Computed values

process MnOCl2(g) + e⁻ → MnOCl⁺(g, rearranged) + Cl(g) + 2e⁻ by ωB97M-V//ωB97X-D3(BJ) (remark: not checked against measurements; a ground state's spin is unsure) -> thermodynamic threshold energy at 0 K 12.59 eV
dissociation of adsorbed MoO(C2H5)Cl2 into adsorbed MoO(C2H4)Cl2 and H on Mo(110) by r2SCAN+rVV10//rev-vdW-DF2 (remark: the same calculation in rev-vdW-DF2 missed its lab check) -> E_TS − E_IS, with the adsorbed reactant as initial state 0.51 eV
the gas-phase dissociative electron attachment e⁻ + MoMe(CO)2 → Mo(CO)2⁻ + CH3 by CCSD(T)//ωB97X-D3(BJ) (remark: not checked against measurements; some of this molecule's thresholds have a large triples correction) -> thermodynamic threshold energy at 0 K 1.11 eV
diamond cubic Si, Se–O complex (Se_Si–O_i), charge 0, Cs symmetry, atom: the defect's O, with 2 Si as neighbours by r2SCAN -> Einstein wavenumber ν̃_E in the stiffest direction with the remaining atoms held fixed 996 cm-1, single-atom vibrational frequency along the axis of intermediate stiffness with all other atoms frozen 266 cm-1, ν̃_E (softest axis, all other atoms fixed) 160 cm-1